Computed values

| Crystal | System | Method | Shortest nonbonded distance from adsorbate C to surface In [Å] |
|---|---|---|---|
| RuCp2 adsorbed on hydroxylated bixbyite In2O3(111), with 3.4 bridging OH per nm² | adsorbed without dissociation, 0.56/nm² | r2SCAN+rVV10 | 3.02 |